bixbyite indium(III) oxide in #206, point defect P_O, defect charge +3, off-center P resembling an interstitial next to a vacancy, scattering by free carriers excluded, 1e20 defects per cm³, at 300 K within the RTA / HSE06 (partly with r2SCAN force constants) + T-matrix and Boltzmann transport (remark: the same calculation in r2SCAN missed its lab check on dopants that give free carriers; the defect's scattering is probably a little low) / phonon frequency (below which 50% of the heat is carried): 1.2 THz / phonon mean free path (below which 50% of the heat is carried): 150 nm
wurtzite indium nitride, point defect La_In, 1e20 neutral defects per cm³ at 300 K, in the relaxation time approximation / HSE06 (partly with r2SCAN force constants) + T-matrix and Boltzmann transport (remark: the same calculation in r2SCAN missed its lab check) / phonon frequency (below which 50% of the heat is carried): 2.9 THz / phonon mean free path (below which 50% of the heat is carried): 180 nm
4H-silicon carbide, point defect La_Si, 4H, k-site Si, charge 0, 1 unpaired electron, 1E20 cm^-3, 300 K, relaxation-time approx. / PBEsol (partly with r2SCAN force constants) + T-matrix and Boltzmann transport (remark: the same calculation in r2SCAN missed its lab check; leaves out scattering by the defect's spin or reorientation; from a small supercell, whose images affect the defect strongly; the force constants are rough; sensitive to a small gap between the defect's levels) / phonon frequency (below which 50% of the heat is carried): 6.0 THz / phonon mean free path (below which 50% of the heat is carried): 89 nm